According to r2SCAN+rVV10, AsH3 on an initially clean (110) surface of RuAl (coverage 1.00 per nm², intact) (remark: at best metastable, as a reacted form is lower in r2SCAN+rVV10) has a Q_Bader(adsorbate), net of 0.12 e and a work function change upon adsorption of -0.49 eV.